First-principles data

We ran r2SCAN+rVV10 on HfI4 adsorbed on amorphous Al2O3 with 7.2 OH per nm² (coverage 0.90 per nm², intact) (remark: one small patch, and a learned potential made the glass; the surface is metastable, as it has a lower form; a bond of the surface opens) and found that its net charge of the adsorbed species by Bader partitioning is -0.04 e and its shift in the local vacuum level above the surface upon adsorption is 1.71 eV.
When trimethyl(pyrrolidino)silane adsorbed on Si(100)-(2×1), with one H on each dimer atom (coverage 0.85 per nm², intact) is calculated with r2SCAN+rVV10, the net charge of the adsorbed species by Bader partitioning is 0.00 e and the shift in the local vacuum level above the surface upon adsorption is -0.22 eV.